{"compound": "amorphous Al2O3 with 7.2 OH per nm²", "system": "reaction InMe3 → InC2H6* + CH3* (InMe3 = trimethylindium), 1.11 nm² cell", "method": "r2SCAN+rVV10", "remark": "not checked against measurements; one patch of a glass that a learned potential made; the slab has a lower form", "energy change from isolated reactants to adsorbed products, surface annealed [eV]": -1.51}